Computed values

crystal & space group & case & theory & remark & result \\
\hline
GaAs & - & Te$_\text{As}$-Zn$_\text{Ga}$ complex, charge 0, atom: Te with 3 Ga at 2.65 Å and 1 Zn at 2.68 Å, part of the defect & r2SCAN ΔSCF & such values missed their lab check, which had only other elements; one k-point can split like atoms by about 0.3 eV & Te 3d BE shift referenced to the tellurium-on-arsenic defect with charge +1 -0.44 eV; Te 3d initial-state CLS vs. Te_As (q = +1) -0.47 eV; final-state screening term in ΔE$_B$(Te 3d) relative to Te_As(q = +1) 0.03 eV \\
(001)-oriented monoclinic HfO$_2$ between two (111)-oriented TiN electrodes & - & added N atom (bonded to 3 Ti at 2.11 to 2.34 Å and 2 Hf at 2.14 to 2.17 Å; 1.4 Å outside the electrode's outer plane) at interstitial N (1.4 Å outside the electrode's outer plane) in a stack & LAK ΔSCF on r2SCAN geometries & atoms' shifts narrowly missed their lab check; one small model of the interface & N 1s XPS peak position in binding energy (E$_F$ = 0, calibrated to one measured peak) 397.26 eV; N 1s core-level shift relative to the mean binding energy inside the defect-free electrode 0.26 eV \\
F-terminated amorphous HfO$_2$ (6.7 F nm⁻²) & - & surface Hf atom (bonded to 3 O and 3 F, and to O of the adsorbate; 2.7 Å below the adsorbate-free surface's top heavy atom) beside intact adsorbed Mo(CO)6, surface concentration Γ = 0.84 nm⁻² & r2SCAN+rVV10 & one small patch, and a learned potential made the glass; the surface is metastable, as it has a lower form & minimum Hf–O bond length 1.95 angstrom; maximum bond distance r$_{max}$(Hf–O) 2.03 angstrom; minimum Hf–F bond length 2.20 angstrom; maximum bond distance r$_{max}$(Hf–F) 2.24 angstrom; bond length between surface Hf and adsorbate O 2.38 angstrom \\
gaseous SbMe2(OSiMe3) & - & name: dimethyl(trimethylsiloxo)antimony & binary-encounter-Bethe (BEB) theory on Hartree-Fock orbitals with an ωB97M-V threshold & this method missed its lab check & peak electron-impact TICS 23.1 Å² \\
vapor-phase conversion of TaH$_3$I$_2$ and SiH$_4$ into TaH$_4$I and SiH$_3$I by exchange of ligands & - & - & PW6B95-D3(BJ)//ωB97X-D3(BJ) & not checked against measurements; the saddle lies below the separated products & enthalpy of the singlet transition state relative to the separated reactants at 298 K 36.7 kJ/mol \\
adsorbate-free Ir(111) & - & band of the C-H stretch of CH bonded to two C and Pt (2 modes per cell) at the reacting site after the step Pt(MeCp)Me3 → C9H15Pt* + H* (Pt(MeCp)Me3 dissociates at a C-H bond of the ring's methyl), computational cell 1.0 nm² in area & PBEsol & such values missed their lab check in r2SCAN+rVV10; the product may have lower forms & harmonic vibrational frequency (intensity-weighted average) 3137 1/cm \\
amorphous oxide with a metal composition of In:Ga:Zn = 1:3:6 & - & Zn atom (bonded to 4 O; 2.50 Å from the defect) at interstitial H (charge +1; as a hydroxyl; nearest metals Zn at 2.4 Å, Zn at 2.4 Å, Zn at 2.5 Å, Ga at 2.6 Å and Zn at 2.6 Å) & LAK on r2SCAN geometries & such values missed their lab check; a learned potential made the glass & nuclear quadrupole coupling constant C_Q of ⁶⁷Zn -29.3 MHz \\
polar orthorhombic (Pca21) ZrO2 with Sn on 6.25% of the cation sites & - & (001) film at -2% biaxial strain, one quasi-random Zr30Sn2O64 cell, single domain, axis 1 the long one and 3 along the polarization as counted from fluorite & r2SCAN+rVV10 & - & clamped-ion piezoelectric constant e33 0.67 C m⁻²; ionic contribution to the piezoelectric coefficient e33 -1.82 C m⁻²; elastic constant C33 without internal-strain relaxation 435 GPa \\
bare AlN (10$\bar{1}$0) substrate & - & O atom (in C5H2F5O2; bonded to C, and to Al of the surface; accepting an H bond from O) of reacted hexafluoroacetylacetone (enol) (split into C5H2F5O2 (on Al and N) and F (on Al)), surface concentration Γ = 1.08 nm⁻² & PBEsol ΔSCF on r2SCAN+rVV10 geometries & not checked against measurements; other products may be lower & core-level O 1s binding-energy shift relative to O bonded to C in gaseous Hhfac -1.98 eV \\
W & Im$\bar{3}$m, #229 & ordered alloy formed by replacing 1 out of every 16 W atoms with Pb, W$_{15}$Pb cell in Pm-3m, no net charge, uniaxial-stress tension in [100], other stress components zero & r2SCAN & - & ΔV/V$_0$ at 1% tensile strain 0.4 %; ΔV/V$_0$ at 2.5% tensile strain 1.0 %; ΔV/V$_0$ at 5% tensile strain 1.9 %; ΔV/V$_0$ at 7.5% tensile strain 2.6 %; ΔV/V$_0$ at 10% tensile strain 3.2 %; ΔV/V$_0$ at 12.5% tensile strain 3.6 % \\
aqueous Si-N acid hydrolysis of Si(NHSiH$_3$)$_2$(NH$_2$)-NHSiH$_3$ (SiN cluster model) with H$_3$O⁺ & - & 1 M etchant, 3 more waters treated explicitly, associative channel & ωB97M-V/SMD//B3LYP-D4 & this method missed its lab check & relative free energy ΔG of the adduct INT3 at 25 °C with the separated reactants as reference -17.6 kJ/mol; free energy of the adduct INT4 relative to the isolated reactants at 25 °C -24.2 kJ/mol \\
Ta2AlC & P63/mmc & interstitial Ni & r2SCAN & not checked against measurements & dissolution energy of Ni, referenced to bulk Ni -0.02 eV \\